Computed values

Compound & Symmetry & Theory & Net magnetic moment [μB/atom] \\
\hline
VBAsO & #129 & r²SCAN & 0.0 \\
Pb2CoPoO6 & P-1 & r2SCAN+U & 0.0 \\
V$_5$W(PO$_4$)$_6$ & #1 & r2SCAN+U & 0.0 \\
C$_{19}$H$_{14}$ClCuN$_3$O & #2 & r2SCAN+rVV10 & 0.0 \\
CoFe2PaO6 & Pc & r2SCAN+U & 0.2 \\
intermetallic Sc$_{10}$In$_3$Bi$_3$ & #189 & r²SCAN & 0.1 \\
thallium plutonium selenide Tl$_5$PuSe$_4$ & #12 & r2SCAN+rVV10 & 0.0 \\
scandium hafnium vanadium oxide ScHfV$_2$O$_6$ & #1 & r2SCAN+U & 0.0 \\
RaReO₄ & I4₁/a, No. 88 & r²SCAN & 0.0 \\
gallium vanadium fluoride GaVF$_4$ & #15 & r2SCAN+U & 0.3 \\
intermetallic MgHf$_2$Zr$_2$ & #63 & r²SCAN & 0.1 \\
intermetallic Mn$_2$Rh$_3$Ga & #65 & r²SCAN & 0.0 \\
SrCuCo₂F₈ & Cmmm, No. 65 & r2SCAN+U & 0.0 \\
intermetallic MnAg$_4$Au$_4$ & #139 & r²SCAN & 0.0 \\
intermetallic Y$_3$Fe$_8$Al & #160 & r²SCAN & 0.0 \\
intermetallic Ta$_2$MnFe$_3$ & #166 & r²SCAN & 1.3 \\